Calculations on AlH3Cl adsorbed on Al-terminated Al3Ti(110) with rev-vdW-DF2 (remark: some starts fell apart, so it may be short-lived) yield a q_ads (Bader) of -1.78 e, a ΔWF on adsorption, 1.4 nm² per adsorbate of 0.36 eV and a highest harmonic vibrational frequency of the adsorbate of 1306 cm⁻¹.
With r2SCAN, we obtain for an In atom (bonded to 4 O; 3.13 Å from the defect) at interstitial H (charge -1; as H on metal; nearest metals In at 1.8 Å, In at 2.7 Å, In at 2.7 Å, In at 3.1 Å and In at 3.1 Å) in amorphous In-Ga-Zn oxide (In:Ga:Zn = 10:1:1) (remark: not checked against measurements; a learned potential made the glass; usually not the lowest form at this charge; without the cell's charged background, about 0.2 eV higher per unit of positive charge; with the core hole its sign may differ) an In 1s XPS binding energy shift (initial-state approximation) referenced to the mean of all In sites in the defect-free film of 0.18 eV and an initial-state In 1s core-level shift (CLS) from the same atom's binding energy in the pristine structure of -0.21 eV.
Calculations on a Zn atom (bonded to 4 O; 3.62 Å from the defect) (the lower in shift of 2 such) at interstitial H (charge +1; as a hydroxyl; nearest metals Zn at 2.2 Å, Zn at 2.4 Å, Zn at 2.4 Å, Ga at 2.6 Å and Zn at 2.8 Å) in non-crystalline In–Ga–Zn oxide with [In]:[Ga]:[Zn] = 1:3:6 with r2SCAN (remark: not checked against measurements; a learned potential made the glass; includes a lasting rearrangement of the glass; without the cell's charged background, about 0.2 eV higher per unit of positive charge; with the core hole its sign may differ) yield a Zn 1s XPS binding energy shift (initial-state approximation) referenced to the mean of all Zn sites in the defect-free film of -0.30 eV and an initial-state Zn 1s core-level shift (CLS) from the same atom's binding energy in the pristine structure of 0.02 eV.
Calculations on Li_In in zinc-blende indium phosphide (net spin 1 μB at charge -1 and 0 μB at charge -2) with DD-r2SCAN (remark: from an extrapolated curve; such barriers missed their lab check, and real ones can be far lower) yield a Marcus barrier for electron capture in charge state -1 of 1.35 eV, a classical hole capture barrier at charge -2 from the configuration coordinate diagram of 0.12 eV and an E_b (Marcus), hole capture, q = -2 of 0.06 eV.
With r2SCAN+rVV10//rev-vdW-DF2, we obtain for cyclo[CCCHCHCH](ads) on Mo3Si(110), Si-terminated (remark: the same calculation in rev-vdW-DF2 missed its lab check) an E_form using CH4 gas and H2 gas as references of 6.66 eV.
Calculations on [CH3][N]1[SiH]2[N]([CH3])[C]12[CH3] adsorbed on Ir(111) with r2SCAN+rVV10//rev-vdW-DF2 (remark: the same calculation in rev-vdW-DF2 missed its lab check on binding energies; a pose with a barely broken bond is lower; some starts fell apart, so it may be short-lived) yield a harmonic-oscillator adsorption free energy at 10 Pa, 200 °C of -2.93 eV, a harmonic-oscillator adsorption free energy at 10 Pa, 300 °C of -2.57 eV and a harmonic-oscillator adsorption free energy at 10 Pa, 400 °C of -2.22 eV.
Calculations on the aqueous oxidation of the Si-H bond of Si(NH2)3-H (a cluster model of hydrogen-rich nitride or polysilazane) by H2O2 (3 further explicit waters, etchant at 1 mol/L, multistep oxidation) with PBE0-D3(BJ)/SMD//B3LYP-D4 (remark: this method missed its lab check; probably overstates the barrier, as another protonated group would leave first) yield a Gibbs free energy of activation ΔG‡ at 25 °C for the greatest climb from the reactants or any previously reached minimum of 64.1 kJ mol⁻¹ and a per-bond log10 TST rate (rate in s⁻¹) for 1 M etchant at T = 25 °C of 1.6.
With ωB97M-V//ωB97X-D3(BJ), we obtain for gaseous HfCpBr (name: bromo(cyclopentadienyl)hafnium) (remark: a ground state's spin is unsure; spin-contaminated) a singlet–triplet splitting ΔE_ST (triplet minus singlet, no ZPE) of 0.23 eV.
Calculations on heavily aluminum-doped GaAs (F-43m, 1.4×10²¹ dopant atoms/cm³ on 6.25% of the gallium sites) (periodic array of neutral dopants, at the undoped r2SCAN lattice, no spin-orbit coupling) with TASK on r2SCAN geometries (remark: not checked against measurements) yield a number of free carriers each dopant contributes to the host bands of 0.00.
With rev-vdW-DF2, we obtain for CH3CCH adsorbed on Ru(10-11) a change in zero-point energy upon adsorption of 0.03 eV, a q_ads (Bader) of -0.52 e, a ΔWF on adsorption, 0.93 nm² per adsorbate of -0.56 eV and a highest harmonic vibrational frequency of the adsorbate of 2979 cm⁻¹.
Calculations on α-quartz SiO2(0001) with 9.7 F per nm² and adsorbed H2S (coverage 0.70 per nm², intact) with r2SCAN+rVV10 yield a shortest nonbonded distance from S of the adsorbed species to Si of the substrate surface of 3.58 Å and a largest change in S–H bond distance upon adsorption of 0.001 Å.
With rev-vdW-DF2, we obtain for the reaction Co(tmeda)Cl* → CoCl* + tmeda* on Co/Si-terminated CoSi(100) precovered with 15.4 Si per nm² (1.56 nm² cell, tmeda: tetramethylethylenediamine) (remark: this method missed its lab check on clean surfaces' barriers; the surface itself rearranges; an adsorbed state may be short-lived; the saddle has no imaginary mode on a rigid slab; the layer is metastable; a lower path, on which other bonds change too, may exist; DFT didn't follow the whole path; the saddle is mainly another motion than the bond's breaking) a forward barrier E_a,fwd, referenced to the adsorbed reactant of 1.12 eV.
Calculations on the reaction Si2Cl6(g) + H* → SiCl3* + SiHCl3(g) (exchange with a surface group; the two bonds swap partners) at a surface Ge atom next to Si on H-covered Si(001)-2×1 (2.36 nm² cell) with r2SCAN+rVV10 yield a final length of the Si-Ge bond formed in the reaction of 2.37 Å.
Calculations on Nb_Si in 4H-silicon carbide (4H polytype, quasi-cubic (k) Si site, charge +1) with PBEsol (remark: from a small supercell, whose images affect the defect strongly) yield a smallest eigenvalue of the on-site force-constant matrix of Nb of 24.7 eV/Å², an intermediate principal on-site spring constant k_mid of niobium of 30.3 eV/Å² and an on-site IFC of Nb (stiffest axis) of 30.3 eV/Å².
With PBEsol on r2SCAN geometries, we obtain for Cu dissolved in hafnium (P63/mmc) (remark: the same calculation in r2SCAN missed its lab check on differences between solutes) an activation energy for vacancy-mediated diffusion at equilibrium, referenced to the most stable site of 3.08 eV.
With HISS, we obtain for Cl_i in amorphous InGaZnO4 with a low mass density of 5.24 g/cm³ (at a site where it rests at charge -1 as a chloride ion, with Cl bonded to Zn at 2.31 Å, Zn at 2.36 Å, Fermi level at the conduction band minimum, against ½Cl2) (remark: a learned potential made the glass; not checked against measurements; one site in one model) a defect formation energy E^f[X^q] for q = -1 of -2.01 eV.
Calculations on a surface Ti atom (bonded to 7 Si, and to Ga and C of the adsorbate; level with the adsorbate-free surface's top heavy atom) beside reacted GaMe3 (split into C2H6Ga (on Si and Ti) and CH3 (on Si and Ti)) on pristine C54 TiSi2(001) (coverage 0.64 per nm²) with r2SCAN ΔSCF on r2SCAN+rVV10 geometries (remark: its lab check passed, but had no case like this; the thin slab distorts; the surface is metastable, as it has a lower form; its calibration, in a metal, may not carry over; other products may be lower) yield a Ti 2p3/2 core-level binding energy (CLBE, Fermi-level reference, aligned to one measured peak) of 453.97 eV.
With a collision-limit estimate on CCSD(T)//PBE0-D3(BJ) with Lindemann falloff, we obtain for the gas-phase reaction BH2OH → BH2O + H (remark: not checked against measurements; a large T1 diagnostic) a log10 of the upper limit to the rate constant in s⁻¹ at 300 °C in 100 Pa of N2 of -24.9.
Calculations on a Ga atom (bonded to 4 O; 2.30 Å from the defect) at an O vacancy (charge +2; the missing O was bonded to 1 In, 1 Ga and 1 Zn; nearest metals Zn at 2.2 Å, In at 2.2 Å, Ga at 2.3 Å, Zn at 3.3 Å and In at 3.4 Å) in amorphous In-Ga-Zn oxide (In:Ga:Zn = 4:2:3) with r2SCAN (remark: not checked against measurements; a learned potential made the glass; without the cell's charged background, about 0.2 eV higher per unit of positive charge; with the core hole its sign may differ) yield a Ga 1s XPS binding energy shift (initial-state approximation) referenced to the mean of all Ga sites in the defect-free film of 0.29 eV and an initial-state Ga 1s core-level shift (CLS) from the same atom's binding energy in the pristine structure of 0.22 eV.
Calculations on the capture of a free electron by vapor-phase Si(SiCl3)Cl2 with dissociation to SiCl2⁻ + SiCl3 with CCSD(T)//ωB97X-D3(BJ) (remark: not checked against measurements) yield a minimum energy thermochemically required for the reaction at 0 K of 0.37 eV.
With r2SCAN with HSE06 band edges, we obtain for Sb on Al's site in InAl7N8 (Cm) (an ordered alloy, on the 2a site with 4 N neighbours at a mean 1.91 Å, with the pure elements as reservoirs) (remark: not checked against measurements) a defect formation energy with E_F halfway between the VBM and CBM of 5.53 eV and a stable charge state q at midgap E_F of 2 e.
Calculations on acetic acid adsorbed on TiN(111), with a full layer of NH in the places of the next N (coverage 1.08 per nm², intact) with rev-vdW-DF2 (remark: not checked against measurements; an idealized termination) yield an adsorption energy (negative if bound) of -0.49 eV.
Calculations on the gas-phase reaction Si(OH)3 → Si(OH)2 + OH with ωB97M-V//PBE0-D3(BJ) (remark: not checked against measurements) yield a bond dissociation enthalpy at 298 K of 314.1 kJ mol⁻¹, a G(products) − G(reactants) at 298 K and 1 bar of 274 kJ mol⁻¹, a G(products) − G(reactants) at 500 K and 1 bar of 246 kJ mol⁻¹ and a G(products) − G(reactants) at 700 K and 1 bar of 219 kJ mol⁻¹.
Calculations on the gas-phase reaction AsH2(NH2) → AsH + NH3 with r2SCAN-D4//PBE0-D3(BJ) (remark: not checked against measurements) yield a reaction enthalpy ΔH_r at T = 298 K of 110.6 kJ mol⁻¹.